Q: What does LAK on r2SCAN geometries give for a Ga atom (bonded to 4 O; 3.53 Å from the defect) at interstitial H (charge -1; as H on metal; nearest metals Zn at 1.7 Å, Ga at 1.7 Å, Ga at 2.6 Å, Ga at 2.6 Å and Ga at 3.3 Å) in amorphous oxide of Ga and Zn in the atomic ratio 5:1 (remark: such values missed their lab check; a learned potential made the glass; usually not the lowest form at this charge)?
A: The ⁷¹Ga quadrupolar coupling constant C_Q is 15.7 MHz.

Task: estimate the LAK on r2SCAN geometries result for a Ga atom (bonded to 4 O and 1 H; to 4 O without the defect; 2.04 Å from the defect) at interstitial H (charge -1; as H on metal; nearest metals Zn at 1.7 Å, Ga at 2.0 Å, In at 2.2 Å, In at 2.3 Å and Zn at 2.9 Å) in amorphous indium gallium zinc oxide with an atomic ratio of In:Ga:Zn = 2:3:1 (remark: such values missed their lab check; a learned potential made the glass; usually not the lowest form at this charge).
Answer: ⁷¹Ga quadrupolar coupling constant C_Q 14.0 MHz

Task: estimate the HSE06 on r2SCAN geometries result for a Ga atom (bonded to 5 O at 1.87 to 2.12 Å) (the lower in coupling of 2 such) in amorphous oxide of In and Ga in the atomic ratio 1:2 (melt-quench model no. 3, without defects) (remark: such values missed their lab check; a learned potential made the glass).
Answer: ⁷¹Ga quadrupolar coupling constant C_Q -14.9 MHz

Q: What does HSE06 on r2SCAN geometries give for a Ga atom (bonded to 4 O at 1.81 to 1.91 Å) in amorphous indium gallium zinc oxide with an atomic ratio of In:Ga:Zn = 1:4:1 (melt-quench model no. 5, without defects) (remark: such values missed their lab check; a learned potential made the glass)?
A: The ⁷¹Ga quadrupolar coupling constant C_Q is 19.8 MHz.

Task: estimate the LAK on r2SCAN geometries result for a Ga atom (bonded to 4 O; 3.44 Å from the defect) at an O vacancy with one H 3.6 Å away (charge -1; as H on metal; the missing O was bonded to 2 Ga and 1 Zn; the metals nearest to the vacant site are Ga at 1.5 Å, Ga at 1.6 Å, Zn at 2.1 Å, Ga at 3.2 Å and Ga at 3.2 Å) in amorphous oxide of Ga and Zn in the atomic ratio 2:1 (remark: such values missed their lab check; a learned potential made the glass; metals trap two of the electrons; includes a lasting rearrangement of the glass).
Answer: ⁷¹Ga quadrupolar coupling constant C_Q -17.8 MHz

Task: estimate the LAK on r2SCAN geometries result for a Ga atom (bonded to 5 O; 3.37 Å from the defect) at an O vacancy holding one H (charge -1; as H on metal; the missing O was bonded to 1 In and 2 Ga; nearest metals Ga at 1.7 Å, In at 1.9 Å, Ga at 2.1 Å, Ga at 3.1 Å and Ga at 3.6 Å) in amorphous oxide of In and Ga in the atomic ratio 1:5 (remark: such values missed their lab check; a learned potential made the glass; metals trap two of the electrons, and in HSE06 such forms are almost never as stable as charge +1).
Answer: ⁷¹Ga quadrupolar coupling constant C_Q -11.7 MHz

Q: What does LAK on r2SCAN geometries give for a Ga atom (bonded to 4 O; 3.98 Å from the defect) at an O vacancy (charge +2; the missing O was bonded to 4 In; nearest metals In at 2.3 Å, In at 2.3 Å, In at 2.5 Å, In at 2.7 Å and Ga at 3.8 Å) in amorphous oxide of In and Ga in the atomic ratio 2:1 (remark: such values missed their lab check; a learned potential made the glass)?
A: The ⁷¹Ga quadrupolar coupling constant C_Q is -15.5 MHz.

Task: estimate the HSE06 on r2SCAN geometries result for a Ga atom (bonded to 5 O at 1.81 to 2.08 Å) in amorphous oxide of Ga and Zn in the atomic ratio 1:2 (melt-quench model no. 5, without defects) (remark: such values missed their lab check; a learned potential made the glass).
Answer: ⁷¹Ga quadrupolar coupling constant C_Q -24.7 MHz